Calculations on Ti4C2SbP in P-6m2, No. 187 with r²SCAN+SOC yield an electronic DOS in a window of about ±0.4 eV centered on the Fermi energy of 0.482 states/eV per atom.

Calculations on ordered Ge1.5Si1.5C in Pmm2, No. 25 with TM yield an electronic DOS in a window of about ±0.4 eV centered on the Fermi energy of 0.074 states/eV per atom.

Calculations on a neutral Ge interstitial in GeNb2SiSb2 in P-4m2 (24-atom cell) with r²SCAN+SOC yield an electronic DOS in a window of about ±0.4 eV centered on the Fermi energy of 0.377 states/eV per atom.

With PBEsol, we obtain for neutral O_i in Ca3YAu4 in Im-3m, No. 229 (32-atom supercell) an electronic DOS in a window of about ±0.4 eV centered on the Fermi energy of 0.568 states/eV per atom.

Calculations on neutral V_Se (site 1 of 2) in ordered ScSe0.75S0.25 in Cmmm, No. 65 (32-atom supercell) with r²SCAN+SOC yield an electronic DOS in a window of about ±0.4 eV centered on the Fermi energy of 0.511 states/eV per atom.

With PBEsol, we obtain for Se substituting for C in Zr3AlC2 MAX phase in P63/mmc (1 in 12) an electronic DOS in a window of about ±0.4 eV centered on the Fermi energy of 0.322 states/eV per atom.

With MS-PBEl, we obtain for Bi_Si (next to 2 Co, 2 Ni and 1 Si) in Hf2CoNi3Si4 in P-4m2, No. 115 (25% Bi-doped) an electronic DOS in a window of about ±0.4 eV centered on the Fermi energy of 0.551 states/eV per atom, a degree of spin polarisation around E_F of 0.61 %, a net spin magnetization integrated over the cell of 0.966 μ_B and a maximum local spin moment of 0.893 μ_B.

Calculations on Ti substituting for Ta in Ta2IrGa3 in P63/mmc (1 in 12) with PBEsol yield an electronic DOS in a window of about ±0.4 eV centered on the Fermi energy of 0.517 states/eV per atom.

Calculations on Ta_Mo (site 2 of 2) in NaMoO2 in P-1, No. 2 (substitution level 1/8) with WC yield an electronic DOS in a window of about ±0.4 eV centered on the Fermi energy of 0.158 states/eV per atom.

With r2SCAN, we obtain for Mo15Co in Pm-3m, No. 221 an electronic DOS in a window of about ±0.4 eV centered on the Fermi energy of 0.675 states/eV per atom, a degree of spin polarisation around E_F of 6.35 % and a maximum local spin moment of 1.893 μ_B.

Calculations on Sb_S in CrAg3S4 in I-42m, No. 121 (substitution level 1/16) with TM yield an electronic DOS in a window of about ±0.4 eV centered on the Fermi energy of 0.382 states/eV per atom, a degree of spin polarisation around E_F of 46.67 %, a net spin magnetization integrated over the cell of 4.958 μ_B and a maximum local spin moment of 1.631 μ_B.

Calculations on neutral V_S (site 1 of 7) in TaMo3S7Te in P3m1, No. 156 (36-atom supercell) with HSE12s yield an electronic DOS in a window of about ±0.4 eV centered on the Fermi energy of 0.085 states/eV per atom.